DFT results

BrSbSr₂ [I4₁/amd], (100) surface, 9.7 Å film | HISS+SOC | theoretical energy band gap 1.80 eV
BBaF₅ [Pmn2₁], (100) surface, 12.4 Å film | r²SCAN | theoretical energy band gap 7.55 eV
MoTaW₂ [P4mm], (110) surface, 6.7 Å film | r²SCAN | theoretical energy band gap 0.00 eV
LaPt [Fm3̄m], (110) surface, 16.8 Å film | HSE | theoretical energy band gap 0.00 eV [experiment: bulk LaPt (Cmcm): band gap = 0 eV (a metal, no gap)]